Simulation summary

With AM05, we obtain for AlIn2YN4 (space group I-4) (remark: doubtful: it includes the strain energy of another functional's geometry) an E_form of -0.75 eV per atom.
With PET-OMAD-S (machine-learned potential), we obtain for Ga6N2Sb3As (space group P1) an E_form of -0.09 eV per atom.
Calculations on Ti3W2 (space group R-3m) with LAK yield an E_form of 0.03 eV per atom.
Calculations on AgNaO2 (space group C2/m) with PBEsol+D3 yield an E_form of -0.79 eV per atom.